Calculated properties

amorphous Si75B25 oxynitride with 47% N / r2SCAN with HSE06's shift (remark: a learned potential made the glass) / calculated band gap energy by the Tauc method 5.48 eV / index of refraction (n) for 633 nm light 1.686
glassy 86.4SiO2·13.6Li2O / r2SCAN with HSE06's shift (remark: a learned potential made the glass) / calculated band gap energy by the Tauc method 7.11 eV / index of refraction (n) for 633 nm light 1.485